Computed values

r2SCAN gives an O atom (bonded to 2 In, 1 Ga and 1 Zn; 3.09 Å from the defect) at an O vacancy (charge 0; the missing O was bonded to 1 In and 3 Zn; nearest metals Zn at 1.6 Å, In at 1.6 Å, Zn at 2.3 Å, Zn at 3.0 Å and Zn at 3.1 Å) in amorphous InGaZnO4 with a low mass density of 4.75 g cm⁻³ (remark: not checked against measurements; a learned potential made the glass; includes a lasting rearrangement of the glass; with the core hole its sign may differ) an O 1s binding energy shift in the initial-state approximation, relative to the O mean in the pristine film of 0.10 eV and an O 1s binding energy shift in the initial-state approximation, relative to the same atom without the defect of -0.03 eV.

r2SCAN gives an O atom (bonded to 3 In; to 3 In and 1 Zn without the defect; 2.91 Å from the defect) at interstitial H (charge +1; as a hydroxyl; nearest metals In at 2.6 Å, In at 2.6 Å, In at 2.7 Å, In at 2.8 Å and In at 2.8 Å) in a-InZnO (In:Zn = 1:1) (remark: not checked against measurements; a learned potential made the glass; includes a lasting rearrangement of the glass; without the cell's charged background, about 0.2 eV higher per unit of positive charge; with the core hole its sign may differ) an O 1s binding energy shift in the initial-state approximation, relative to the O mean in the pristine film of 0.06 eV and an O 1s binding energy shift in the initial-state approximation, relative to the same atom without the defect of -0.38 eV.

r2SCAN gives an O atom (bonded to 1 In, 1 Ga and 2 Zn; 3.09 Å from the defect) at interstitial H (charge -1; as H on metal; nearest metals In at 1.8 Å, In at 2.0 Å, Zn at 3.0 Å, Zn at 3.0 Å and Zn at 3.2 Å) in amorphous In-Ga-Zn oxide (In:Ga:Zn = 1:1:4) (remark: not checked against measurements; a learned potential made the glass; usually not the lowest form at this charge; includes a lasting rearrangement of the glass; without the cell's charged background, about 0.2 eV higher per unit of positive charge; with the core hole its sign may differ) an O 1s binding energy shift in the initial-state approximation, relative to the O mean in the pristine film of -0.03 eV and an O 1s binding energy shift in the initial-state approximation, relative to the same atom without the defect of 0.04 eV.

r2SCAN gives an O atom (bonded to 2 In and 1 Ga; 3.74 Å from the defect) at an O vacancy holding one H (charge +1; as H on metal; the missing O was bonded to 3 In and 1 Zn; nearest metals In at 2.1 Å, In at 2.3 Å, Zn at 2.4 Å, In at 2.7 Å and Zn at 3.1 Å) in amorphous In-Ga-Zn oxide (In:Ga:Zn = 4:2:3) (remark: not checked against measurements; a learned potential made the glass; without the cell's charged background, about 0.2 eV higher per unit of positive charge; with the core hole its sign may differ) an O 1s binding energy shift in the initial-state approximation, relative to the O mean in the pristine film of 0.34 eV and an O 1s binding energy shift in the initial-state approximation, relative to the same atom without the defect of 0.06 eV.

r2SCAN gives an O atom (bonded to 3 Ga; 2.15 Å from the defect) at an O vacancy (charge 0; the missing O was bonded to 3 Ga; nearest metals Ga at 1.3 Å, Ga at 1.7 Å, Ga at 2.4 Å, Ga at 3.3 Å and Ga at 3.7 Å) in amorphous Ga2O3 (remark: not checked against measurements; a learned potential made the glass; with the core hole its sign may differ) an O 1s binding energy shift in the initial-state approximation, relative to the O mean in the pristine film of 0.51 eV and an O 1s binding energy shift in the initial-state approximation, relative to the same atom without the defect of 0.66 eV.

r2SCAN predicts that an O atom (bonded to 4 In; 2.66 Å from the defect) at interstitial H (charge -1; as a hydroxyl; nearest metals In at 2.4 Å, In at 2.6 Å, In at 2.7 Å, In at 2.8 Å and Ga at 3.1 Å) in a-InGaO (In:Ga = 2:1) (remark: not checked against measurements; a learned potential made the glass; metals trap two of the electrons, and in HSE06 such forms are almost never as stable as charge +1; without the cell's charged background, about 0.2 eV higher per unit of positive charge; with the core hole its sign may differ) has an O 1s binding energy shift in the initial-state approximation, relative to the O mean in the pristine film of 0.23 eV and an O 1s binding energy shift in the initial-state approximation, relative to the same atom without the defect of 0.27 eV.

r2SCAN gives an O atom (bonded to 3 In and 1 Ga; 3.49 Å from the defect) at interstitial H (charge -1; as a hydroxyl; nearest metals Ga at 2.3 Å, Ga at 2.6 Å, Ga at 2.7 Å, In at 2.8 Å and Ga at 3.1 Å) in a-InGaO (In:Ga = 1:2) (remark: not checked against measurements; a learned potential made the glass; metals trap two of the electrons, and in HSE06 such forms are almost never as stable as charge +1; includes a lasting rearrangement of the glass; without the cell's charged background, about 0.2 eV higher per unit of positive charge; with the core hole its sign may differ) an O 1s binding energy shift in the initial-state approximation, relative to the O mean in the pristine film of 0.10 eV and an O 1s binding energy shift in the initial-state approximation, relative to the same atom without the defect of -0.37 eV.

r2SCAN predicts that an O atom (bonded to 2 In and 1 Ga; 2.99 Å from the defect) at an O vacancy holding two H (charge +2; as one H on metal and a hydroxyl; the missing O was bonded to 1 In and 2 Ga; nearest metals Ga at 1.8 Å, Ga at 1.9 Å, In at 2.4 Å, Ga at 3.4 Å and In at 3.8 Å) in a-InGaO (In:Ga = 1:1) (remark: not checked against measurements; a learned potential made the glass; without the cell's charged background, about 0.2 eV higher per unit of positive charge; with the core hole its sign may differ) has an O 1s binding energy shift in the initial-state approximation, relative to the O mean in the pristine film of 0.48 eV and an O 1s binding energy shift in the initial-state approximation, relative to the same atom without the defect of 0.63 eV.